Computed values

gaseous VH(OEt)3 (name: triethoxohydridovanadium) was studied in ωB97X-D3(BJ), where its Hirshfeld charge q(V) equals 0.49 e, its Hirshfeld charge of the monatomic H ligand on the V center equals -0.13 e, its least positive Hirshfeld charge on one ethoxo ligand equals -0.16 e, its most positive Hirshfeld charge on one ethoxo ligand equals -0.11 e, its V Hirshfeld spin population equals 0.95 and its Hirshfeld spin population of the monatomic H ligand on the central V equals 0.00.